DFT results

1. P42/nmc tetragonal HfO2, Ba on 3.12% of cation sites, compensating O vacancies on 1.56% of O sites, in-plane lattice fixed to the polar phase's (111) plane at -2% biaxial strain, most stable orientation of this phase, one Hf31BaO63 special quasirandom structure: GGA-PBEsol (remark: not checked against measurements; the tetragonal cell is distorted, and is tetragonal only on average) shortest cell edge in the pseudocubic setting 5.076 Å, second-longest pseudocubic lattice parameter 5.089 Å, pseudocubic long-axis length 5.121 Å
2. P42/nmc tetragonal HfO2, Mg on 6.25% of cation sites, compensating O vacancies on 3.12% of O sites, in-plane lattice fixed to the polar phase's (111) plane at 0% biaxial strain, most stable orientation of this phase, one Hf30Mg2O62 special quasirandom structure: r2SCAN+rVV10 (remark: not checked against measurements; the tetragonal cell is distorted, and is tetragonal only on average) shortest cell edge in the pseudocubic setting 5.043 Å, second-longest pseudocubic lattice parameter 5.071 Å, pseudocubic long-axis length 5.121 Å
3. P42/nmc tetragonal Hf0.5Zr0.5O2, La on 6.25% of cation sites, compensating O vacancies on 1.56% of O sites, in-plane lattice fixed to the polar phase's (111) plane at -3% biaxial strain, most stable orientation of this phase, one Hf15Zr15La2O63 special quasirandom structure: r²SCAN (remark: not checked against measurements; the tetragonal cell is distorted, and is tetragonal only on average) shortest cell edge in the pseudocubic setting 5.155 Å, second-longest pseudocubic lattice parameter 5.159 Å, pseudocubic long-axis length 5.392 Å
4. oxygen-deficient antipolar Pbca Hf0.5Zr0.5O2 with cation fractions of 6.25% Gd and 3.12% Ti compensated by vacancies at 1.56% of the oxygen positions, zero stress, one Zr15Hf14Gd2TiO63 special quasirandom structure (SQS): r2SCAN+rVV10 (remark: not checked against measurements) shortest cell edge in the pseudocubic setting 5.045 Å, second-longest pseudocubic lattice parameter 5.073 Å, pseudocubic long-axis length 5.254 Å
5. monoclinic (P21/c) Hf0.5Zr0.5O2 with Al on 6.25% and Sc on 6.25% of cation sites and compensating vacancies on 3.12% of O sites, zero stress, one Hf14Zr14Al2Sc2O62 special quasirandom structure (SQS): r²SCAN (remark: not checked against measurements) shortest cell edge in the pseudocubic setting 5.108 Å, second-longest pseudocubic lattice parameter 5.166 Å, pseudocubic long-axis length 5.289 Å
6. monoclinic P21/c Hf0.5Zr0.5O2 with 3.12% cation-site Be doping and 1.56% of O sites vacant for charge compensation, in-plane lattice fixed to the polar phase's (001) plane at 0% biaxial strain, most stable orientation of this phase, one Zr16Hf15BeO63 special quasirandom structure: LDA (remark: not checked against measurements) shortest cell edge in the pseudocubic setting 4.995 Å, second-longest pseudocubic lattice parameter 5.191 Å, pseudocubic long-axis length 5.224 Å
7. monoclinic (P21/c) ZrO2 with Ba on 3.12% of the cation sites and compensating vacancies on 1.56% of the O sites, clamped to the polar phase's (001) plane at -3% biaxial strain, in its own lowest orientation, one quasi-random Zr31BaO63 cell: r²SCAN (remark: not checked against measurements) shortest cell edge in the pseudocubic setting 4.922 Å, second-longest pseudocubic lattice parameter 5.149 Å, pseudocubic long-axis length 5.446 Å
8. HfO2 (Pbcn, SG 60) with tin at 18.8% of cation sites, zero stress, one Hf26Sn6O64 special quasirandom structure (SQS): LDA (remark: not checked against measurements) shortest cell edge in the pseudocubic setting 4.867 Å, second-longest pseudocubic lattice parameter 5.149 Å, pseudocubic long-axis length 5.644 Å
9. polar orthorhombic (Pca21) ZrO2 with Al on 6.25% of the cation sites and compensating vacancies on 1.56% of the O sites, clamped to the polar phase's (111) plane at -1% biaxial strain, in its own lowest orientation, one quasi-random Zr30Al2O63 cell: LDA (remark: not checked against measurements; the best-oriented polar phase is strongly distorted) shortest cell edge in the pseudocubic setting 4.993 Å, second-longest pseudocubic lattice parameter 4.997 Å, pseudocubic long-axis length 5.174 Å
10. (Si, Ce) co-doped monoclinic ZrO2 (P21/c) with 6.25% Si and 6.25% Ce on the cation sites, zero stress, one Zr28Si2Ce2O64 special quasirandom structure (SQS): GGA-PBEsol (remark: not checked against measurements; the monoclinic phase is strongly distorted) shortest cell edge in the pseudocubic setting 5.144 Å, second-longest pseudocubic lattice parameter 5.152 Å, pseudocubic long-axis length 5.375 Å
11. tetragonal P42/nmc Hf0.5Zr0.5O2, in-plane lattice fixed to the polar phase's (011) plane at -2% biaxial strain, most stable orientation of this phase, one Hf16Zr16O64 special quasirandom structure: r2SCAN+rVV10 (remark: not checked against measurements) shortest cell edge in the pseudocubic setting 5.048 Å, second-longest pseudocubic lattice parameter 5.048 Å, pseudocubic long-axis length 5.145 Å
12. tetragonal P42/nmc HfO2 with In and Nb substituting 3.12% and 3.12% of the cations, respectively, zero stress, one Hf30InNbO64 special quasirandom structure (SQS): r²SCAN (remark: not checked against measurements) shortest cell edge in the pseudocubic setting 5.063 Å, second-longest pseudocubic lattice parameter 5.072 Å, pseudocubic long-axis length 5.217 Å
13. antipolar orthorhombic (Pbca) HfO2 with Ce on 12.5% of the cation sites, with the dopants filling adjacent cation planes in turn, normal to the polar phase's c axis, unstrained Hf28Ce4O64 supercell: LDA shortest cell edge in the pseudocubic setting 5.013 Å, second-longest pseudocubic lattice parameter 5.056 Å, pseudocubic long-axis length 5.209 Å
14. monoclinic P21/c Hf0.5Zr0.5O2 with 6.25% cation-site Gd doping and 1.56% of O sites vacant for charge compensation, in-plane lattice fixed to the polar phase's (001) plane at -2% biaxial strain, most stable orientation of this phase, one Hf15Zr15Gd2O63 special quasirandom structure: GGA-PBEsol (remark: not checked against measurements) shortest cell edge in the pseudocubic setting 4.951 Å, second-longest pseudocubic lattice parameter 5.154 Å, pseudocubic long-axis length 5.397 Å
15. Mn-doped antipolar orthorhombic Pbca HfO2 with 9.38% Mn on the cation sites and 4.69% charge-compensating O vacancies on the O sites, zero stress, one Hf29Mn3O61 special quasirandom structure (SQS): r²SCAN (remark: not checked against measurements) shortest cell edge in the pseudocubic setting 5.027 Å, second-longest pseudocubic lattice parameter 5.089 Å, pseudocubic long-axis length 5.182 Å
16. Ce-substituted Pca2₁ ZrO2, 6.25% of cation sites, in-plane lattice fixed to the polar phase's (001) plane at -1% biaxial strain, most stable orientation of this phase, one Zr30Ce2O64 special quasirandom structure: r2SCAN+rVV10 (remark: not checked against measurements) shortest cell edge in the pseudocubic setting 5.037 Å, second-longest pseudocubic lattice parameter 5.145 Å, pseudocubic long-axis length 5.236 Å